An In atom (bonded to 5 O; to 6 O without the defect; 2.64 Å from the defect) at an O vacancy (charge +2; the missing O was bonded to 3 In and 1 Ga; nearest metals Ga at 2.1 Å, In at 2.3 Å, In at 2.6 Å, In at 2.6 Å and Ga at 3.3 Å) in InGaZnO₄ (amorphous, low density, 5.53 g/cm³) was studied in r2SCAN (remark: not checked against measurements; a learned potential made the glass; includes a lasting rearrangement of the glass; without the cell's charged background, about 0.2 eV higher per unit of positive charge; with the core hole its sign may differ), where its ΔE_B(In 1s, initial state) with respect to the pristine-film In average equals 0.20 eV and its initial-state In 1s core-level shift (CLS) from the same atom's binding energy in the pristine structure equals 0.30 eV. Within r²SCAN+rVV10, one HF molecule in amorphous SiO₂ (low density) (guest at the saddle point in one glass model's migration bottleneck, inside a ring with 11 Si and 11 O members, centred 2.4 Å from the nearest atom before gas insertion, tightest contact H to O 1.67 Å) (remark: the glass is a bond-switching model; one of the path's saddles is unconfirmed, so the barrier may be too low) is found to have a highest harmonic frequency from the guest-only partial Hessian of 3630 cm-1, a 2nd highest guest harmonic frequency in the frozen-host approximation of 740 cm-1, a harmonic vibrational frequency of the guest's 3rd highest mode with the glass atoms frozen of 590 cm-1, a 4th highest harmonic eigenfrequency of the guest with the glass immobilised of 230 cm-1 and a 5th highest harmonic eigenfrequency of the guest with the glass immobilised of 130 cm-1.